Crystal	Symmetry	Case	Method	Remark	Result
VRu3	-	(111) slab, about 9 Å thick, with Zn for the outermost Ru	MS-B86bl	-	density of states within about 0.2 eV of the Fermi energy 0.635 states/eV per atom
LaZr8	I4/mmm	(001) surface, 4.5 Å film	r2SCAN+SOC	doubtful	density of states within about 0.2 eV of the Fermi energy 1.099 states/eV per atom
NbTe2	No. 194	nanosheet, 2 layers	rVV10	-	density of states within about 0.2 eV of the Fermi energy 0.884 states/eV per atom
Ni3GeSi(11-20) surface	No. 187	11.4 Å film	DFT-r2SCAN	-	density of states within about 0.2 eV of the Fermi energy 0.511 states/eV per atom
ZrWCoSi2	No. 119	-	rVV10	-	density of states within about 0.2 eV of the Fermi energy 0.855 states/eV per atom; spin polarization P close to the Fermi level -32.91 %; maximum site-projected spin moment 0.831 Bohr magnetons
TiNi3Al4	No. 139	-	DFT-HSE06	-	density of states within about 0.2 eV of the Fermi energy 0.312 states/eV per atom; spin polarization P close to the Fermi level -27.31 %; maximum site-projected spin moment 1.027 Bohr magnetons
Ca3Al2Si2(010) surface	No. 71	11.1 Å film	v2-sregTM	-	density of states within about 0.2 eV of the Fermi energy 0.412 states/eV per atom
Zr2TiTe6	No. 12	-	HSE06+D3(BJ)	-	density of states within about 0.2 eV of the Fermi energy 0.194 states/eV per atom
SrCo2GeP(100) surface	No. 107	3.8 Å film	DFT-HSE06	-	density of states within about 0.2 eV of the Fermi energy 0.431 states/eV per atom
HfWO4(100) surface	No. 109	10.2 Å film	r2SCAN+rVV10	-	density of states within about 0.2 eV of the Fermi energy 0.269 states/eV per atom
TaAlSi	No. 153	-	rev-vdW-DF2	-	density of states within about 0.2 eV of the Fermi energy 0.434 states/eV per atom
La3PAs2	No. 71	-	BEEF-vdW	-	density of states within about 0.2 eV of the Fermi energy 0.058 states/eV per atom
Sc4GaC2Sb(11-20) surface	No. 187	5.0 Å film	DFT-HSE06	-	density of states within about 0.2 eV of the Fermi energy 0.226 states/eV per atom
MnP-type WP(010) surface	No. 62	9.7 Å film	rMS-RPBEl	-	density of states within about 0.2 eV of the Fermi energy 0.552 states/eV per atom
Ba6O5F(010) surface	No. 12	17.4 Å film	DFT-PBEsol	-	density of states within about 0.2 eV of the Fermi energy 0.271 states/eV per atom
AgInBi	Immm	(100) surface, 8.3 Å film	DFT-HSE06	doubtful	density of states within about 0.2 eV of the Fermi energy 0.349 states/eV per atom
TiPt8	-	(100) film, about 8 Å thick	DFT-PBEsol	-	density of states within about 0.2 eV of the Fermi energy 1.225 states/eV per atom
Au3In2Sb(010) surface	No. 63	11.1 Å film	DFT-r2SCAN	doubtful	density of states within about 0.2 eV of the Fermi energy 0.451 states/eV per atom
LaCuGa	P-62m	(10-10) surface, 18.2 Å film	DFT-PBEsol	-	density of states within about 0.2 eV of the Fermi energy 0.678 states/eV per atom
Ni6In2N	Fm-3m	(111) surface, 13.0 Å film	r2SCAN+rVV10	-	density of states within about 0.2 eV of the Fermi energy 0.701 states/eV per atom
FePtNi	-	(100) slab, about 8 Å thick (on the ordered crystal's own axes), with Pd for the outermost Fe	DFT-HSE06	-	density of states within about 0.2 eV of the Fermi energy 0.307 states/eV per atom; spin polarization P close to the Fermi level -27.85 %; maximum site-projected spin moment 3.528 Bohr magnetons
BaMnIrAs2(100) surface	No. 119	7.9 Å film	DFT-r2SCAN	not the ground state	density of states within about 0.2 eV of the Fermi energy 0.396 states/eV per atom; maximum site-projected spin moment 3.749 Bohr magnetons
BaMg5Pt2(100) surface	No. 71	10.8 Å film	DFT-HSE06	doubtful	density of states within about 0.2 eV of the Fermi energy 0.353 states/eV per atom
HfPdSb(010) surface	No. 62	4.4 Å film	DFT-HSE06	-	density of states within about 0.2 eV of the Fermi energy 0.554 states/eV per atom